| crystal | space group | case | functional | remark | result |
|---|---|---|---|---|---|
| hafnium(IV) silicate | I4₁/amd, No. 141 | La atom occupying a Hf lattice site, charge +1, spin 1, about C1 symmetry | DD-PBE0 on HSE06 geometries | the defect's images may have set the spin's place | net spin on all the Hf atoms -0.04 electrons; net spin on all the La atoms 0.01 electrons; net spin on all the O atoms 2.06 electrons; net spin on all the Si atoms -0.03 electrons |
| hafnium zirconate | Pc, No. 7 | Y atom occupying a Zr lattice site, polar orthorhombic phase, Hf and Zr in alternate (001) planes, charge +1, spin 1, about C1 symmetry | PBEsol on HSE06 geometries | a lower, rearranged state exists | net spin on all the Hf atoms -0.04 electrons; net spin on all the O atoms 2.07 electrons; net spin on all the Y atoms 0.00 electrons; net spin on all the Zr atoms -0.03 electrons |
| monoclinic hafnium dioxide | - | Nb–Y complex (Nb_{Hf}–Y_{Hf}), charge -1, spin 1/2, about C1 symmetry | PBEsol on HSE06 geometries | - | net spin on all the Hf atoms 0.09 electrons; net spin on all the Nb atoms 0.67 electrons; net spin on all the O atoms 0.24 electrons; net spin on all the Y atoms 0.00 electrons |